lithium palladium gallium fluoride LiPdGaF6 (P-31c, no. 163) / r2SCAN meta-GGA / Neel temperature 25 K / mean field temperature 33 K / Curie Weiss temperature -33 K / magnon bandwidth 8.5 meV / fastest magnon speed 5.9 km/s / slowest magnon speed 4.6 km/s
NbCo3In2 intermetallic (P4/mmm, no. 123) / r2SCAN meta-GGA / net moment 0.00 μB/atom
cadmium indium vanadium chloride CdInVCl6 (C2, no. 5) / r²SCAN+U+rVV10 / net moment 0.22 μB/atom
GeNi3S2Se2 (C2, no. 5) / r2SCAN meta-GGA / density 5.25 g/cm³
thallium bismuth bromide Tl4BiBr7 (C2/m, no. 12) / r²SCAN+rVV10 / field gradient Vzz (Bi) 23.8 ×10²¹ V/m² / field gradient's asymmetry (Bi) 0.49 / quadrupole coupling size (Bi) 243 MHz / highest NQR line (Bi) 39.7 MHz
PdZr6N4 (Cmcm) / r2SCAN meta-GGA / absorption of a small sphere in water (400 to 700 nm) 23 μm²/μm³ / absorption of a small sphere in water (700 to 1350 nm) 4.7 μm²/μm³
Cu5O2(AsO4)2 (P-1) / r2SCAN meta-GGA / elastic constant (C11) 174 GPa / elastic constant (C12) 97.3 GPa / elastic constant (C13) 86.6 GPa / elastic constant (C22) 163 GPa / elastic constant (C23) 75.6 GPa / elastic constant (C33) 146 GPa
CaMg9Au3 intermetallic (C2/m, no. 12) / r2SCAN meta-GGA / shear modulus 25.6 GPa / Young's modulus 66.7 GPa / Poisson ratio 0.30 / density 5.18 g/cm³ / hydrostatic bulk modulus 56.4 GPa / universal anisotropy index 0.71